## Au3Hf (space group Pmmn), with b the longer of the a and b axes
RPBE + Boltzmann transport results
remark: the same calculation in r2SCAN missed its lab check
phonon-limited resistivity at 373 K (along a): 31.1 μΩ cm
phonon-limited resistivity at 373 K (along b): 20.0 μΩ cm
phonon-limited resistivity at 373 K (along c): 45.9 μΩ cm
phonon-limited resistivity at 373 K (averaged over directions): 28.9 μΩ cm